Calculations on perovskite SrIrO3 (Pnma) with r2SCAN yield a modulus of the Ir atomic spin moment with SO coupling of 0.00 μB and a net spin moment μ<sub>S</sub> from a spin-orbit calculation of 0.00 μB per formula unit.

With r2SCAN+U, we obtain for CrSbF4 (Pmn21) a modulus of the Cr atomic spin moment with SO coupling of 2.74 μB.

With r2SCAN+U, we obtain for Bi<sub>3</sub>FeO<sub>6</sub> (Cmc2<sub>1</sub>, No. 36) a modulus of the Fe atomic spin moment with SO coupling of 3.71 μB.

With r2SCAN, we obtain for kusachiite (bismuth cuprate) a modulus of the Cu atomic spin moment with SO coupling of 0.61 μB.

Calculations on Sr<sub>2</sub>MgIrO<sub>6</sub> (Fm-3m, No. 225) with r2SCAN yield a modulus of the Ir atomic spin moment with SO coupling of 1.03 μB and a modulus of the O atomic spin moment with SO coupling of 0.15 μB.

Calculations on MnTaNbO<sub>6</sub> (P4<sub>2</sub>nm, No. 102) with r2SCAN+U yield a modulus of the Mn atomic spin moment with SO coupling of 4.18 μB.

Calculations on HfV<sub>2</sub>Ga<sub>4</sub> (I4/mmm, No. 139) with r2SCAN yield a modulus of the V atomic spin moment with SO coupling of 1.37 μB.